compound & symmetry & case & measured & functional & remark & result \\
\hline
MgCo₆Si₆ (magnesium cobalt silicide) & P6/mmm, hexagonal & - & - & r2SCAN & - & formation energy -0.36 eV/atom \\
ordered Al₂Se₁.₅Te₁.₅ & P2/m, monoclinic & +1% (001) biaxial strain & - & PBE+D3(BJ) & - & longest distance from Se to its first shell of neighbours 2.850 Å; strain normal to the (001) plane -0.607 % \\
NaPb intermetallic & P4/mmm, tetragonal & - & NaPb (I41/acd): formation enthalpy = -45.9 kJ/mol (298 K) & PBEsol & - & formation energy -0.14 eV/atom \\
InGaAlP3 & P3m1 & +3% biaxial strain in the (0001) plane & - & PET-OMat-S (machine-learned potential) & - & energy relative to the unstrained cell 18.52 meV/atom; mean in-plane stress, positive in tension 4.194 GPa \\
SiO₂ & Pna2₁, orthorhombic & uniaxial [001] strain of -0.8% & - & optB88-vdW & - & energy relative to the unstrained cell 0.177 meV/atom; uniaxial stress, positive in tension -0.568 GPa \\
BaPbHfZrO₆ & Pmmm, orthorhombic & - & - & PBEsol & doubtful & electron effective mass 0.64 m_e \\
MgZnGe2O6 & R3 & -1% biaxial strain in the (0001) plane & - & MACE-MPA-0 (machine-learned potential) & - & volume 10.1 Å³/atom \\
tetragonal PbTiO₃ & P4mm, tetragonal & - & - & PBEsol & - & calculated smallest direct gap 2.804 eV \\
PbSi5 & P-1 & - & - & PET-OMat-S (machine-learned potential) & - & formation energy 0.22 eV/atom \\
LaBiAl2O6 & R32 & -4.5% biaxial strain in the (0001) plane & - & PBE & - & strain normal to the (0001) plane 2.467 % \\
RbO₄I & F4̄3m, cubic & - & RbO4I (tetragonal, I41/a): density = 3.918 g/cm³ (given as specific gravity) & PBE & - & lattice constant a 8.502 Å; density 2.987 g/cm³; mean distance to the nearest neighbour 2.089 Å \\
ordered Hf₀.₅Ti₀.₅NbO₄ & C222, orthorhombic & - & - & PBEsol & - & density 5.815 g/cm³; mean distance to the nearest neighbour 2.003 Å; lattice constant a 5.560 Å; lattice constant b 9.971 Å; lattice constant c 5.565 Å; mean distance from the Nb site to its 6 nearest neighbours 2.014 Å \\
BiPb₂NbO₆ (bismuth lead niobium oxide) & Pmm2, orthorhombic & - & - & MS2 & - & calculated smallest direct gap 1.693 eV \\
GaAl₂PAs₂ & P3m1, trigonal & uniaxial [0001] strain of +1.5% & - & r2SCAN & - & volume 22.2 Å³/atom \\
SrBaTi2O6 & Fm-3m & - & - & SevenNet-0 (machine-learned potential) & - & formation energy -3.15 eV/atom \\
Sn₂ZnS₃ (tin zinc sulfide) & P3̄m1, trigonal & - & - & PET-OMAD-S (machine-learned potential) & - & lowest optical phonon at the zone centre (negative if imaginary) -39.39 cm⁻¹ \\
AgCo₂Sn intermetallic & Pmm2, orthorhombic & - & - & MACE-MPA-0 (machine-learned potential) & without LO-TO splitting & highest zone-center phonon 215 cm-1 \\
antiperovskite MgCo3C & Pm-3m & - & - & PBE & doubtful & density of states within about 0.2 eV of the Fermi level 0.636 states/eV per atom; spin polarisation near the Fermi level -58.12 % \\
ordered AlSb₀.₂₅As₀.₇₅ & P4̄3m, cubic & uniaxial [001] strain of +1.5% & - & PBE & - & electron effective mass 0.13 m_e \\
HfTa₃C₂N₂ & P3m1, trigonal & uniaxial [0001] strain of -1.6% & - & PBE & - & mean transverse strain 0.492 % \\
ordered Hf₀.₅Zr₀.₅SeTe & - & freestanding sheet, ε_biax = +1.5% in plane & - & PBEsol & - & energy relative to the unstrained cell 3.112 meV/atom; mean in-plane stress, positive in tension 0.923 N/m \\
Co₃Pt₂Ni₃ intermetallic & P4̄m2, tetragonal & - & - & EAM (force field) & - & elastic constant C44 93.60 GPa; Poisson's ratio (Hill average) 0.363; longitudinal speed of sound in a polycrystal 4.606 km/s; transverse speed of sound in a polycrystal 2.139 km/s; elastic Debye temperature 316.4 K \\
ordered Zr₀.₂₅Hf₀.₇₅O₂ & Immm, orthorhombic & - & - & r2SCAN & - & electron effective mass 0.88 m_e \\
CaPb₃I₈ (calcium lead iodide) & - & freestanding sheet & - & PBE+D3(BJ) & - & calculated smallest direct gap 3.103 eV \\
La4Y2O9 & C2/m & +1.6% biaxial strain in the (001) plane, other dimensions held & - & PBE & - & mean distance to the nearest neighbour 2.337 Å; shortest distance from La to its first shell of neighbours 2.366 Å; longest distance from La to its first shell of neighbours 2.756 Å \\
SrYCo4C4 & F222 & - & - & MACE-MPA-0 (machine-learned potential) & without LO-TO splitting & highest zone-center phonon 684 cm-1 \\
cubic perovskite BaSnO₃ & - & - & - & RPBE & doubtful: it includes the strain energy of another functional's geometry & formation energy -1.94 eV/atom \\
BiSbO2Se2 & Cmmm & - & - & PBE & - & density of states within about 0.2 eV of the Fermi level 0.482 states/eV per atom \\
calcite-type LuBO₃ & - & - & - & HSE06@PBE & - & calculated smallest direct gap 7.508 eV \\
SnMnO₃ (tin manganese oxide) & R3̄, rhombohedral & constrained to the CoMnO₃ lattice & - & PBEsol & - & magnetic moment 0.40 μB/atom \\
PdNi3Ge2Si2 & Pm & - & - & PBE & - & formation energy -0.39 eV/atom \\
TiSi & Cmmm & - & - & PBEsol & - & density of states within about 0.2 eV of the Fermi level 0.539 states/eV per atom \\